Simulation summary

* bare Rh(111), surface Rh atom (bonded to 9 Rh, and to S of the adsorbate; 0.1 Å above the adsorbate-free surface's top heavy atom; one of 3 alike) beside adsorbed atomic S, coverage 1.01 per nm²: r²SCAN ΔSCF on r²SCAN+rVV10 geometries Rh 3d5/2 binding energy (referenced to the Fermi level, calibrated to one measured line) 307.08 eV, Rh 3d5/2 BE shift from the substrate signal -0.14 eV, Rh 3d5/2 BE shift from the substrate line (initial-state part only) -0.28 eV, final-state term of ΔE_B(Rh 3d5/2) relative to the substrate peak 0.14 eV